monoclinic zirconium dioxide (space group P2_1/c, no. 14), Cl_{O}–V_{O} complex, charge +2, spin 1/2, on the O site with 3 Zr at a mean 2.09 Å and the O site with 3 Zr at a mean 2.09 Å, about C1 symmetry, nucleus: Zr with 5 O at 2.02 to 2.14 Å and 1 Cl at 2.43 Å, 3.61 Å from the atom with the most spin by hybrid DFT (HSE06) (remark: not checked against measurements; the sign means little, as η is near 1) -> quadrupole coupling eQVzz/h of ⁹¹Zr 52.2 MHz, field-gradient asymmetry η 0.93
2H-aluminum nitride, Ca_{Al}–Zr_{Al} complex, charge +1, spin 1/2, about C1 symmetry, nucleus: Zr with 4 N at 1.99 to 2.07 Å, part of the defect, 4.73 Å from the atom with the most spin by hybrid DFT (HSE06) -> quadrupole coupling eQVzz/h of ⁹¹Zr -25.6 MHz, field-gradient asymmetry η 0.35, net spin on the atom (in its Voronoi cell) 0.000 electrons
ordered Hf0.5Zr0.5O2 (space group Pc, no. 7), C_{O}–W_{Hf} complex, polar orthorhombic phase, Hf and Zr in alternate (001) planes, charge -1, spin 1/2, on the O site with 1 Hf and 2 Zr at a mean 2.11 Å, about C1 symmetry, nucleus: Zr with 6 O at 2.10 to 2.28 Å and 1 C at 2.15 Å, 3.53 Å from the atom with the most spin by hybrid DFT (HSE06) (remark: not checked against measurements) -> quadrupole coupling eQVzz/h of ⁹¹Zr -24.4 MHz, field-gradient asymmetry η 0.58
α-aluminum oxide (space group R-3c, no. 167), Ca_{Al}–Zr_{Al} complex, charge +1, spin 1/2, about C1 symmetry, nucleus: Zr with 6 O at 2.01 to 2.09 Å, part of the defect, 5.37 Å from the atom with the most spin by r²SCAN on HSE06 geometries -> quadrupole coupling eQVzz/h of ⁹¹Zr -27.8 MHz, net spin on the atom (in its Voronoi cell) 0.000 electrons
monoclinic hafnia (space group P2_1/c, no. 14), In_{Hf}–Zr_{Hf} complex, charge +1, spin 1, about C1 symmetry, nucleus: Zr with 7 O at 2.04 to 2.22 Å, part of the defect, 2.15 Å from the atom with the most spin by DD-PBE0 on HSE06 geometries (remark: the sign means little, as η is near 1) -> quadrupole coupling eQVzz/h of ⁹¹Zr -8.07 MHz
alpha-quartz silica (space group P3_221, no. 154), C_{Si}–Zr_{Si} complex, charge +1, spin 1/2, about C1 symmetry, nucleus: Zr with 4 O at 1.90 to 2.07 Å, part of the defect, 2.98 Å from the atom with the most spin by DD-PBE0 on HSE06 geometries -> quadrupole coupling eQVzz/h of ⁹¹Zr 31.7 MHz, net spin on the atom (in its Voronoi cell) -0.001 electrons
ZrSiO4 (space group I41/amd), N on O's site next to a vacancy of O, charge 0, spin 1/2, about Cs symmetry, nucleus: Zr with 7 O at 2.06 to 2.24 Å, 3.76 Å from the atom with the most spin by PBEsol on HSE06 geometries (remark: this charge is never the stable one) -> quadrupole coupling eQVzz/h of ⁹¹Zr -48.4 MHz, net spin on the atom (in its Voronoi cell) 0.129 electrons